DFT results

PBEsol run on monoclinic Co4FeNi2 (Cm, No. 8) finished: volume = 10.5 Å³ per atom
PBEsol run on Ti5TaCo6 (Cmmm) finished: volume = 12.9 Å³ per atom
PET-MAD-S 1.6 (machine-learned potential) run on Cs2ScAgF6 (Fm-3m) finished: volume = 18.1 Å³ per atom
r2SCAN run on rhombohedral CoIrLa6 (R-3, No. 148) finished: volume = 34.2 Å³ per atom
PET-MAD-S 1.6 (machine-learned potential) run on Ir2RhS8 (P-1) finished: volume = 16.7 Å³ per atom
r2SCAN run on trigonal Ag5Al (P-3m1, No. 164) finished: volume = 17.0 Å³ per atom
PBEsol run on tetragonal Al3RhRu2 (P4/mmm, No. 123) finished: volume = 13.2 Å³ per atom
MEAM (force field) run on Co4Ni3 (Immm) finished: volume = 11.0 Å³ per atom
r2SCAN run on Mg2IrZn2 (C2/c) finished: volume = 15.5 Å³ per atom
PET-OMat-S (machine-learned potential) run on hexagonal BaSbTl (P6_3mc, No. 186) finished: volume = 40.3 Å³ per atom
MACE-MPA-0 (machine-learned potential) run on BaSrNiMoO6 (F-43m) finished: volume = 13.2 Å³ per atom
r2SCAN+rVV10 run on orthorhombic ClI2InPb (Cmcm, No. 63) finished: volume = 36.8 Å³ per atom
PBEsol run on tetragonal Ag2Al2Co (I4mm, No. 107) finished: volume = 14.4 Å³ per atom
PBEsol run on triclinic Al7Fe9In5 (P1, No. 1) finished: volume = 14.7 Å³ per atom
PBEsol run on monoclinic MnSn2Te4 (C2/m, No. 12) finished: volume = 28.9 Å³ per atom
r2SCAN+SOC run on ZrInSb2 (Amm2) finished: volume = 25.1 Å³ per atom